At the r2SCAN on HSE06 geometries level, a fluorine-on-oxygen substitution neighboring a nitrogen-on-oxygen substitution in hexagonal La2O3 (#164) (charge -1, spin 1/2, on the O site with 6 La at a mean 2.73 Å and the O site with 4 La at a mean 2.39 Å, about Cs symmetry, nucleus: La with 7 O at 2.31 to 2.77 Å, 3.96 Å from the atom with the most spin) (remark: this charge is never the stable one; the defect's images may have set the spin's place) shows a Voronoi spin population of the atom of 0.008 electrons.
At the RPBE level, a single Ta adatom at a close-packed step of Cu(100) (remark: the same calculation in r2SCAN+rVV10 missed its lab check on barriers; the adatom is metastable, as it's lower once it enters or rearranges the surface; functionals disagree on its spin) shows a barrier to adatom hopping along the ascending step edge, on the lower terrace side of 0.387 eV, a step-edge crossing barrier for a downward hop, referenced to the adatom at the upper edge of 1.355 eV and a step-descent barrier by exchange, from the upper step edge of 0.204 eV.
According to LC-ωPBE-D3(BJ)/SMD//B3LYP-D4 with no outer waters, the aqueous conversion of [Zn(C5H7O2)2(H2O)2] (octahedral, singlet, ligand bound by 4 carbonyl O) to [Zn(C5H7O2)2] (tetrahedral, singlet, ligand bound by 4 carbonyl O) (balanced by liquid water; ligand, in any protonation state: acetylacetonate) (remark: not checked against measurements) has a ΔG° at 25 °C of -13.8 kJ mol⁻¹.
At the LAK with a full core hole on r2SCAN geometries level, an O atom (neighbours Ga at 1.91 Å (which has 5 O), In at 2.12 Å (6 O), In at 2.13 Å (5 O); 2.78 Å from the defect) at an O vacancy (charge 0; the missing O was bonded to 1 In and 2 Ga; nearest metals In at 1.5 Å, Ga at 1.8 Å, Ga at 2.5 Å, Ga at 3.4 Å and Ga at 3.7 Å) in indium gallium oxide (amorphous, 1 In per 5 Ga) (1 eV line broadening, absolute energy scale set by the measured peak of ZnO) (remark: such values missed their lab check; a learned potential made the glass) shows an oxygen K-edge photoabsorption onset (defined by σ reaching 0.25 Mb) of 531.56 eV, an O K-edge XAS intensity-weighted average energy (IWAE, 528–548 eV) of 538.60 eV, an O K-edge XANES peak energy (peak 1 of 4) of 533.0 eV, an O K-edge absorption peak energy (2nd of 4 peaks) of 535.3 eV, an O K-edge XANES peak position (peak 3 of 4) of 539.1 eV and an energy position of peak 4 of 4 in the O K-edge X-ray absorption near-edge structure of 543.3 eV.
At the TASK on r2SCAN geometries level, α-Ga2O3 (R-3c) with Ge on 6.25% of the Ga sites (2.6×10²¹ cm⁻³) (periodic array of neutral dopants, at the undoped r2SCAN lattice, no spin-orbit coupling) (remark: not checked against measurements) shows a change in VBM energy due to doping, with the host atom cores as reference of -0.077 eV, a spectral weight retained by the valence band edge of 97 %, a Ge character at the top of the valence band of 0.1 %, a change in CBM energy due to doping, with the host atom cores as reference of -0.329 eV, a spectral weight retained by the conduction band edge of 96 % and a CBM weight on Ge of 7.9 %.
At the transition-state theory on r2SCAN+rVV10 level, the ligand transfer F* + Ga(CH3)3 → CH3* + GaF(CH3)2, which hands CH3 to a top Zr atom (originally bonded to 6 F) on (100) crystal plane of beta-phase ZrF4, as a surface (1.54 nm² slab cell) (remark: this method missed its lab check on barriers; a higher saddle may lie on the way; a lower path may exist; the products lie above the transition state) shows a log10(rate/s⁻¹) per free site, from the gas at 1 Torr and 350 °C of 4.2, a log10 of the kinetic constant in s⁻¹ for the adsorbed molecule passing over the barrier at 150 °C of 10.2, a log10 of the kinetic constant in s⁻¹ for the adsorbed molecule passing over the barrier at 250 °C of 10.6 and a log10 of the kinetic constant in s⁻¹ for the adsorbed molecule passing over the barrier at 350 °C of 10.8.
According to r2SCAN+rVV10 on rev-vdW-DF2 geometries, an ordered monolayer of the thiol C12H26S (R-SH → RS* + ½ H2, R = dodecyl) on bare Ni(111) (5.5 molecules per nm², 2 per cell) (remark: not checked against measurements) has a work function of the surface without the monolayer of 5.02 eV.
At the ωB97M-V on a saddle from the learned potential OrbMol-v2 level, the gas-phase protolysis TiCpCl3 + N2H4 → Ti(NH2NH)CpCl2 + HCl (remark: not checked against measurements; DFT didn't confirm this saddle) shows a ΔEel(separated reactants → TS) for step 2 of 2 on the singlet potential energy surface of -7.4 kJ mol⁻¹.
According to DD-PBE0 on HSE06 geometries, an iridium-on-titanium substitution in rutile (TiO2) (charge 0, spin 1/2, about C2h symmetry, nucleus: Ir with 6 O at 1.96 to 2.02 Å, part of the defect and with the most spin) has a Voronoi spin population of the atom of 0.619 electrons.
At the r2SCAN+rVV10//rev-vdW-DF2 level, the decomposition of surface-bound CH2ICH to surface-bound CH2CH and iodine adatom on W(110) (remark: not checked against measurements) shows a ΔE of reaction with adsorbates at infinite separation of -2.80 eV.
At the r²SCAN level, a fluorine-on-oxygen substitution neighboring a zirconium-on-hafnium substitution in monoclinic HfO2 (charge-state-specific ground-state geometry) (remark: not checked against measurements) shows a relaxation volume of the defect with charge 0 of 3.6 Å³.
At the LDA + Kubo-Greenwood on PBEsol geometries level, random substitution of aluminum by tin in Al2Cu (#140) (concentration 18% on the aluminum sublattice, 11.9 per 100 sites overall, frozen ions, orientationally averaged) shows a residual (zero-temperature) resistivity of 5.7 μΩ cm and a residual electrical resistivity normalized by defect concentration of 0.48 μΩ cm per % of sites.
According to PBE0-D3(BJ)/SMD//B3LYP-D4 with 12 explicit outer waters, the ionization equilibrium [B(C2H4NO2)(OH)2] + H2O ⇌ H⁺ + [B(C2H4NO2)(OH)3]⁻ in water (ligand, in any protonation state: glycinate) (remark: the same calculation in ωB97M-V/SMD missed its lab check; the method's mean absolute error on like measurements is 2.2 log units) has a pKa (25 °C) of 6.9.
According to HSE, a Si dangling bond (backed by two Si and one O) with added H near the interface of SiO2 on Si0.75Ge0.25(001) strained to Si (Si0.75Ge0.25 side of interface 2, d = 0.8 Å) (remark: one site in one model; a lower structure may be missing; this method missed its lab check) has an E_bind(H) referenced to H interstitial 8.3 Å deep in Si0.75Ge0.25, EF at valence-band maximum of Si0.75Ge0.25, positive for binding of 1.86 eV, a binding energy (bound if positive) versus interstitial H at a depth of 8.3 Å in Si0.75Ge0.25, Fermi energy at mid-gap of Si0.75Ge0.25 of 2.62 eV and a binding energy (positive if bound) relative to interstitial H 8.3 Å into the Si0.75Ge0.25, Fermi level at the CBM of Si0.75Ge0.25 of 2.17 eV.
According to HSE, an O vacancy in amorphous In-Ga-Zn oxide (In:Ga:Zn = 10:1:1) (mean over 4 sites with 3 In around the O site, Fermi level at the conduction band minimum, against ½O2) (remark: a learned potential made the glass; not checked against measurements) has a ΔEf (charge +2) of 2.06 eV.
According to r2SCAN on r2SCAN+rVV10 geometries, a surface Co atom (bonded to 7 Si, and to Sn of the adsorbate; 0.5 Å below the adsorbate-free surface's top heavy atom) beside reacted SnCl4 (split into Cl2Sn (on Co and Si) and 2 × Cl (on Co and Si)) on CoSi2(111) without adsorbates, its outer trilayer consisting of one Co plane between two Si planes (adsorbed at a surface density of 0.91 × 10¹⁴ per cm²) (remark: other products may be lower) has a ground-state q_Bader(Co) of -1.12 e and a Bader charge on Co in the core-hole state, including the charge of the hole of -0.84 e.
According to GGA-PBEsol, the band of the O-H stretch of hydrogen-bonded OH bonded to Si (the higher in wavenumber of 2 such; 2 modes per cell) at the reacting site before the step O-H* + HfCl4 → O-HfCl3* + HCl on α-quartz SiO2(0001) (9.7 geminal silanols nm⁻²) (1.4 nm² per periodic cell) (remark: not checked against measurements; rough, from few k-points) has a per-cell infrared absorption intensity summed over x and y in the surface plane of 1900 km/mol.
At the HSE06 on r2SCAN geometries level, a Zn atom (bonded to 4 O; 3.06 Å from the defect) at an O vacancy (charge 0; the missing O was bonded to 2 In and 2 Zn; nearest metals In at 1.8 Å, Zn at 1.8 Å, Zn at 2.5 Å, In at 2.7 Å and Zn at 3.1 Å) in amorphous In-Zn oxide (In:Zn = 1:2) (remark: such values missed their lab check; a learned potential made the glass; the sign means little, as η is near 1) shows a ⁶⁷Zn quadrupolar coupling constant C_Q of -16.9 MHz.
At the DFT-LDA level, Lu-doped rutile TiO2 with 1 Lu replacing Ti and 1 interstitial H per 16 formula units (most stable of the configurations considered, sp. gr. P1, a ≤ b (ideal rutile axes), single domain at 0 K, cell fixed at its stress-free shape and volume) (remark: the same calculation in r2SCAN+rVV10 missed its lab check; the rutile cell can't hold a distortion that may lower it; the cell is polar, so this may be a frozen ferroelectric's response; undoped rutile TiO2 comes out much too soft) shows a mean zero-frequency dielectric permittivity ε(0) of 184, a zero-frequency relative permittivity along a of 128, a zero-frequency dielectric constant for E ∥ b of 157 and a total (ionic + electronic) dielectric constant in the c direction of 267.
At the RPBE//r2SCAN+rVV10 level, the reaction Ni* + 2 Cl* + 2 HBr(g) → NiBr2(g) + 2 HCl(g) at the added Ni atom (originally bonded to 4 Cl) on NiCl2(10-14) + 1 NiCl2 unit (1.44 nm² slab cell) (remark: r2SCAN+rVV10 missed its lab check on which materials etch; its electronic state is in doubt) shows an energy change of the overall reaction per etched atom of -0.12 eV.
According to transition-state theory on r2SCAN+rVV10, the reaction P-O + CH3OH → P-OCH3 + H-O of one molecule with one P-O bond in B/P co-doped amorphous silica (3 B and 2 P per 14 Si, Si28B6P4O75 supercell) (for cleavage of one typical 1.57 Å bond between the P under attack (bound to 4 O) and the departing O (bound to 1 P and 1 Si, bond angle 163°)) (remark: not checked against measurements; the glass is a bond-switching model; other bonds change too; the highest of 2 saddles; the H passes by way of another atom; rough, as the saddle's unstable mode wasn't resolved; a higher saddle may lie on the way; no tunnelling or back reaction) has a log10 of the attempt frequency in s⁻¹ at 25 °C, including the zero-point energy factor of 11.4, a log10 of the attempt frequency in s⁻¹ at 400 °C, including the zero-point energy factor of 11.2 and a log10 of the attempt frequency in s⁻¹ at 900 °C, including the zero-point energy factor of 11.1.
According to rev-vdW-DF2, SiH2CH3(ads) → SiHCH3(ads) + H(ads) on HfSi(210) (Si termination, b < c < a setting) (remark: not checked against measurements) has a ΔE of reaction with adsorbates at infinite separation of 0.12 eV.
At the PBEsol on HSE06 geometries level, an O vacancy with added N (charge +1; 2.2 Å into the amorphous InGaZnO4 from the interface; nearest its centre are N at 0.0 Å, O at 1.4 Å and Ga at 1.9 Å) in a stack of a-SiO2/a-InGaZnO4 stack (model 2) (remark: atoms' shifts narrowly missed their lab check; one small model of the interface; includes a wider rearrangement of the stack; atoms move off their sites) shows an initial-state contribution to the defect-induced O 1s binding-energy shift of an atom 3.3 Å from the defect's center of 0.42 eV and a mean initial-state O 1s core-electron binding energy shift (ΔCEBE) induced by the defect on 2 atoms lying 3.4 Å from its centre of 0.23 eV.
At the r2SCAN with a full core hole level, an O atom (neighbours Zn at 1.89 Å (which has 3 O), Zn at 1.94 Å (4 O), Zn at 1.98 Å (4 O), Zn at 2.00 Å (4 O); 3.04 Å from the defect) at an O vacancy (charge +2; the missing O was bonded to 1 In and 3 Zn; nearest metals Zn at 2.4 Å, Zn at 2.5 Å, Zn at 2.7 Å, Zn at 3.1 Å and In at 3.1 Å) in indium zinc oxide (amorphous, 1 In per 5 Zn) (1 eV line broadening, absolute energy scale set by the measured peak of ZnO) (remark: not checked against measurements; a learned potential made the glass; includes a lasting rearrangement of the glass) shows a σ_peak (O K-edge absorption, 1st of 2 peaks) of 0.69 Mb and a σ_abs at O K-edge peak 2 of 2 of 1.07 Mb.